DFT results

MACE-MPA-0 (machine-learned potential) predicts that HgNaSbSe₄ (#82) (remark: doubtful: it relaxed to a cell whose proportions differ from the given one's by over 8%; without LO-TO splitting) has a highest optical phonon frequency at Γ of 230 1/cm.
PBEsol predicts that Ru₂Si₃ (#139) (constrained to the Ru₂Al₃ lattice) (remark: without LO-TO splitting) has a highest optical phonon frequency at Γ of 366 1/cm.
rVV10 predicts that Se₄Te₂Zr₃ (#164) (remark: without LO-TO splitting) has a highest optical phonon frequency at Γ of 237 1/cm.
MACE-MPA-0 (machine-learned potential) predicts that In₃V₄ (#191) (constrained to the Ti₄In₃ lattice) (remark: without LO-TO splitting) has a highest optical phonon frequency at Γ of 246 1/cm.